DFT results

Task: estimate the HSE06 hybrid DFT result for a Si–S defect pair (Si_Hf–S_O) in baddeleyite-type hafnium oxide (charge +1, spin 1/2, on the O site with 4 Hf at a mean 2.20 Å, about C1 symmetry, nucleus: Hf with 6 O at 1.99 to 2.22 Å and 1 S at 2.57 Å, 2.57 Å from the atom with the most spin) (remark: this charge is never the stable one; the isotropic part lacks core polarization).
Answer: A_iso(¹⁷⁷Hf) 4.28 MHz and ¹⁷⁷Hf anisotropic hyperfine parameter b (A∥ = a + 2b) 4.24 MHz